Computed values

hafnium zirconium oxide HfZrO4 (space group Pc), substitutional Ta impurity at the Hf site, an ordered alloy, in its lowest form at each charge | DFT (r2SCAN) (remark: not checked against measurements) | lowest eigenvalue of the elastic dipole tensor in charge state +1, with the Fermi level at the VBM (positive for lattice expansion) -7.0 eV | intermediate principal value of the elastic dipole tensor (positive = expansive) for charge state +1, Fermi level at the VBM -5.2 eV | maximum eigenvalue of the elastic dipole tensor P_ij for q = +1 and E_F = E_VBM (positive = expansive) -1.6 eV
amorphous SiO2 with 4.1 OH per nm², reaction O-H* + HfCpCl3 → O-Hf(C5H5)Cl2* + HCl (HfCpCl3 = trichloro(cyclopentadienyl)hafnium), 1.45 nm² cell, gas at 10 Pa | transition-state theory on rev-vdW-DF2//r²SCAN+rVV10 (remark: not checked against measurements; one patch of a glass that a learned potential made; the slab has a lower form) | Arrhenius activation energy of the gaseous product's desorption step, 250 °C 0.22 eV | decadic logarithm of the rate constant for release of the gaseous product from the surface in s⁻¹ at 250 °C 12.3
neutral Ne atom interacting with a neutral Kr atom in vacuum, lowest electronic state found, the interaction energy over the bare nuclei's repulsion | scalar-relativistic r²SCAN (remark: this method missed its lab check on noble gases' repulsion below 80 eV) | screening function at r = 1.6 Å 0.00277 | screening function at r = 1.8 Å 0.00156 | screening function at r = 2 Å 0.000839 | screening function at r = 2.2 Å 0.000432 | screening function at r = 2.4 Å 0.000212 | screening function at r = 2.6 Å 9.78e-05
the gas-phase dissociative ionization e⁻ + HfOI2 → HfOI + I⁺ + 2 e⁻ | PBE0-D3(BJ)//ωB97X-D3(BJ) (remark: not checked against measurements; includes a large, rough spin-orbit shift) | thermodynamic threshold energy at 0 K 13.92 eV